Calculated properties

Task: estimate the r²SCAN+rVV10 result for a surface C atom (bonded to 3 C, and to Cl of the adsorbate; 0.1 Å above the adsorbate-free surface's top heavy atom) beside intact adsorbed MoO2Cl2 on bare (100) face of diamond, reconstructed 2×1 with symmetric dimers (adsorbed at an areal density of 0.99/nm²) (remark: partly dissociated, with a bond stretched by over 18%).
Answer: lower end of the C–C bond-length range 1.50 Å, longest C–C bond length 1.65 Å and r(C_surf–Cl_ads) 1.79 Å

Q: What does transition-state theory with Eckart tunneling on ωB97M-V//ωB97X-D3(BJ) give for the gas-phase reaction SiCl4 + CH3CH2OH → SiCl3OCH2CH3 + HCl (remark: this method missed its lab check on rates; part of the path wasn't followed, so the barrier may be higher)?
A: The log10 P_rxn (per collision, T = 100 °C, high-pressure limit) is -13.7, the log10 P_rxn (per collision, T = 200 °C, high-pressure limit) is -12.0, the log10 P_rxn (per collision, T = 300 °C, high-pressure limit) is -10.8 and the log10 P_rxn (per collision, T = 400 °C, high-pressure limit) is -10.0.

Q: What does rev-vdW-DF2//r²SCAN+rVV10 give for the ligand transfer F* + HBr → Br* + HF, which hands Br to a top La atom (originally bonded to 9 F) on LaF3 (0001) (1.33 nm² supercell) (remark: r2SCAN+rVV10 missed its lab check on barriers; a lower path may exist; a more strongly bound state lies off this path)?
A: The overall activation barrier including product desorption (maximum energy increase from any state to a subsequent one) is 0.47 eV.

Q: What does DD-r²SCAN give for a nearest-neighbor B_Ge–Vac_Ge pair in diamond-cubic Ge (M_tot = 0 μ_B at q = -1, M_tot = 1 μ_B at q = -2) (remark: the spin is unsure; the pair isn't bound at some charges; depends on the cell's size)?
A: The offset ΔQ of the potential energy curve minima for charge states -1 and -2 is 1.72 amu^½ Å and the largest single-atom relaxation between charge states -1 and -2 is 0.08 Å.

Q: What does r²SCAN give for the Cu-O pair (Cu on Ru's site and interstitial O) in Ru (space group P63/mmc) (96-site supercell) (remark: not checked against measurements; the interaction reaches far, so further shells and periodic images may matter; only an order of magnitude, with no vibrational entropy)?
A: The log₁₀ Keq for the pairing reaction X + Y ⇌ XY at 100 °C (dilute limit, concentrations normalized per host atom) is 7.1 and the log₁₀ Keq for the pairing reaction X + Y ⇌ XY at 400 °C (dilute limit, concentrations normalized per host atom) is 3.9.

Task: estimate the r²SCAN result for polar Pca2₁ orthorhombic Hf0.5Zr0.5O2 ((101) film, -2% biaxial strain, Hf16Zr16O64 SQS cell, homogeneous polarization switching with polar and spacer layers interchanged) (remark: not checked against measurements).
Answer: ferroelectric switching energy barrier 24.8 meV per formula unit and ferroelectric polarization Ps along c, half of the total reversal 2P_s 56.2 μC/cm2

Task: estimate the r²SCAN-D4//ωB97X-D3(BJ) result for the product complex of the gas-phase protolysis Hf(N(CH3)2)3Cp + HCl → Hf(N(CH3)2)2CpCl + HN(CH3)2 (singlet spin state) (remark: not checked against measurements).
Answer: enthalpy change from the free reactants at 298 K -150.6 kJ mol⁻¹

Q: What does rev-vdW-DF2 give for H atom adsorbed on Mo(321) at an I precoverage of 5.4 nm⁻² (supercell area of 1.11 nm²)?
A: The q_ads (Bader) is -0.43 e, the work function shift upon adsorption is 0.00 eV and the highest harmonic vibrational frequency of the adsorbate is 1231 cm⁻¹.

Task: estimate the HSE result for an interstitial H atom close to the interface between Al2O3 and 4H-SiC(0001) (5.1 Å into the 4H-SiC from interface 2, the C face, (000-1), of 4H-SiC against Al2O3, bonded to 1 C + 1 Si at charge +1, bonded to 3 Si at charge -1, Fermi level at the VBM of 4H-SiC, against H2 molecules) (remark: one site in one model; not checked against measurements).
Answer: defect formation energy in charge state +1 0.59 eV, defect formation energy in charge state 0 2.89 eV and defect formation energy in charge state -1 4.13 eV

Task: estimate the r²SCAN+rVV10 result for the reaction Si-O + NH3 → Si-NH2 + H-O of one molecule with one Si-O bond in densified vitreous SiO2 (pristine network before the molecule arrives, at one representative 1.61 Å bond from the attacked Si in its SiO4 unit to the leaving O, which bridges 2 Si at 148°) (remark: the glass is a bond-switching model).
Answer: attacked-Si Bader charge 3.28 e and AIM charge on the departing oxygen atom -1.64 e

Task: estimate the RPBE//r²SCAN+rVV10 result for pristine rutile GeO2(110) after adsorption of 5.6 HCl/nm² (1.07 nm² supercell) (remark: sensitive to the slab's thickness).
Answer: vacuum potential energy step change from the unmodified surface, relative to the deep-slab potential 0.14 eV

Q: What does HSE give for a nearest-neighbor La_Hf–Mg_Hf pair in HfZrO4 (space group Pc) (polar orthorhombic phase, Hf and Zr in alternate (001) planes, charge 0, spin 1/2, about C1 symmetry, nucleus: O with 2 Hf at 2.08 to 2.14 Å, 1 O at 2.15 Å and 1 Zr at 2.22 Å, 2.15 Å from the atom with the most spin) (remark: a lower, rearranged state exists)?
A: The isotropic part of the ¹⁷O hyperfine tensor is -62.8 MHz, the ¹⁷O dipolar hyperfine coupling T (A∥ = a_iso + 2T) is -59.6 MHz, the ¹⁷O quadrupolar coupling constant CQ is -4.98 MHz, the asymmetry parameter of the electric-field-gradient (EFG) tensor is 0.17, the Voronoi spin population of the atom is 0.361 electrons and the local s-channel spin population (PAW-sphere projection) is 0.010 electrons.